Simulation summary

[DFT (r2SCAN)] CaBi₃O₄Te₂ (space group Cmcm): density = 7.82 g/cm3, energy relative to competing phases = 41 meV atom⁻¹, atomization energy per atom = 3.84 eV/atom, total density of states (TDOS) at EF = 0.24 per eV per atom
[r²SCAN+D4] SiCH6Br2 (space group Cm): density = 2.22 g/cm3, energy relative to competing phases = 148 meV atom⁻¹
[rev-vdW-DF2] HfIrSb (space group Pnma): density = 13.85 g/cm3, energy relative to competing phases = 286 meV atom⁻¹, total density of states (TDOS) at EF = 0.44 per eV per atom
[DFT (r2SCAN)] K₂CrO₃ (space group Cmc2₁): density = 2.72 g/cm3, energy relative to competing phases = 53 meV atom⁻¹, atomization energy per atom = 4.31 eV/atom